EuO6SrTi2 (I-42m, No. 121)
functional: HSE06
largest spin moment on one atom: 6.680 μB